[rev-vdW-DF2] molybdenum (110) surface with adsorbed SiF, cell cross-section 1.12 nm^2 (remark: lies above a mixture of thinner and denser layers in rev-vdW-DF2): work function Φ at 5.3 nm⁻² = 6.13 eV, average net Bader charge on each adsorbate at 5.3 nm^-2 = -0.22 e
[rev-vdW-DF2] ruthenium (10-11) surface with adsorbed C2H5, cell cross-section 0.93 nm^2: work function Φ at 4.3 nm⁻² = 3.51 eV, average net Bader charge on each adsorbate at 4.3 nm^-2 = -0.33 e, work function Φ at 5.4 nm⁻² = 3.56 eV, average net Bader charge on each adsorbate at 5.4 nm^-2 = -0.31 e, work function Φ at 6.5 nm⁻² = 3.80 eV, average net Bader charge on each adsorbate at 6.5 nm^-2 = -0.27 e
[r²SCAN+rVV10] initially clean Cu(110) after adsorption of 8.4 O atoms per nm², 0.72 nm^2 surface supercell (remark: a rebuilt layer, which a real surface needn't reach; this method missed its lab check on level shifts): φ = 4.82 eV, ΔΦ relative to the unmodified surface = 0.28 eV
[PBEsol on rescaled r²SCAN geometries] Al (Fm-3m), substrate-free layer, 0.46 nm thick, parallel to the (111) plane, 2 monolayers (remark: this method missed its lab check on elements' work functions): electron work function = 4.22 eV
[r²SCAN+rVV10] TiN(111), with a full layer of O in the places of the next N, and H on one O in three, inhibitor layer of butylphosphonic acid (bound by BuPO3H2 → BuPO3H2*), 1.62 nm² cell, 0.6 molecules per nm²: E_vac − EF = 3.57 eV
[rev-vdW-DF2] surface-bound OH on the mixed Al/Ni-terminated (110) plane of NiAl, cell cross-section 0.94 nm^2: work function Φ at 1.1 nm⁻² = 4.38 eV, average net Bader charge on each adsorbate at 1.1 nm^-2 = -0.89 e